Sr-doped layered hexagonal ZnO (8.33% of cation sites, layers held flat), zero stress, one Zn$_{44}$Sr$_{4}$O$_{48}$ special quasirandom structure (SQS)
functional: r2SCAN+rVV10
mean Bader charge of Zn: 1.30 e
mean Bader charge of Sr: 1.53 e
mean Bader charge of O: -1.32 e

Al$_{8}$Mo$_{3}$ (space group C2/m), interstitial aluminum, β = 101°
functional: r2SCAN
remark: this method missed its lab check on diffusion in compounds; the path runs obliquely to this direction
migration barrier (along c): 1.25 eV
activation energy of diffusion, formation plus migration (along c, stoichiometric crystal at 300 °C): 5.32 eV

Mg-doped tetragonal (P42/nmc) Hf$_{0.5}$Zr$_{0.5}$O$_{2}$ with Mg on 3.12% of cation sites and compensating vacancies on 1.56% of O sites, lattice-matched to the polar phase's (001) plane under -2% biaxial strain, own minimum-energy orientation, cation disorder from a single Zr$_{16}$Hf$_{15}$MgO$_{63}$ SQS
functional: r2SCAN+rVV10
remark: not checked against measurements
shortest edge of the pseudocubic cell: 4.937 Å
middle edge of the pseudocubic cell: 5.137 Å
longest edge of the pseudocubic cell: 5.193 Å

c-In$_{2}$O$_{3}$, mercury dopant on an indium site, q = -1, 6-fold coordinated In site, host In–O bond lengths 2.13–2.23 Å
functional: r2SCAN
remark: such values missed their lab check, which had only other elements
initial-state In 3d binding-energy shift from the perfect crystal (mean over 6 atoms 3.4 Å from the defect's centre): -0.41 eV
initial-state In 3d binding-energy shift from the perfect crystal (mean over 3 atoms 3.8 Å from the defect's centre): -0.31 eV

clean molybdenum (110) surface, MoO2Cl2 adsorbed on a full inhibitor layer of benzenethiol (bound by PhSH → C6H5* + S* + ½ H2; 2.0 per nm²), less one molecule per cell,, cell footprint 1.54 nm²
functional: transition-state theory on rev-vdW-DF2//r2SCAN+rVV10
remark: not checked against measurements; with estimated vibrations
Arrhenius activation energy of molecular desorption (400 °C): 4.61 eV
log10 of the rate constant of molecular desorption in s⁻¹ (250 °C): -26.3
log10 of the rate constant of molecular desorption in s⁻¹ (400 °C): -16.4
log10 of the rate constant of molecular desorption in s⁻¹ (550 °C): -10.1

electron-induced loss of a singly charged chlorine cation from gas-phase CF$_{2}$Cl leaving neutral CF$_{2}$ and 2 free electrons
functional: PBE0-D3(BJ)//ωB97X-D3(BJ)
remark: not checked against measurements
thermochemical threshold energy at 0 K: 15.36 eV

surface vacancy V_Sc on L1_2-structured Al$_{3}$Sc(211) with both Al and Sc in the top layer, bulk-terminated, minimum-surface-energy termination
functional: r2SCAN + transition-state theory with r2SCAN vibrations
remark: this method missed its lab check on pure metals' adatoms
log10 of the defect's own diffusion coefficient in cm²/s at 300 °C (along [01-1]): -19.2
log10 of the surface mass-transport diffusivity δD in cm³/s at 100 °C (along [01-1], stoichiometric crystal): -46.0
log10 of the surface mass-transport diffusivity δD in cm³/s at 300 °C (along [01-1], stoichiometric crystal): -32.6
log10 of the surface mass-transport diffusivity δD in cm³/s at 400 °C (along [01-1], stoichiometric crystal): -28.8

Sr-doped tetragonal (P42/nmc) HfO$_{2}$ with Sr on 3.12% of cation sites and compensating vacancies on 1.56% of O sites, lattice-matched to the polar phase's (111) plane under -3% biaxial strain, own minimum-energy orientation, cation disorder from a single Hf$_{31}$SrO$_{63}$ SQS
functional: HSE06 on r2SCAN+rVV10 geometries
remark: not checked against measurements; the tetragonal cell is distorted, and is tetragonal only on average
calculated band gap (counting any defect levels): 5.59 eV